Calculated properties

ωB97M-V//ωB97X-D3(BJ) predicts that the gas-phase dissociation GaHCl2⁻ → GaCl2⁻ + H (remark: not checked against measurements) has an energy change on dissociation at 0 K of 1.43 eV.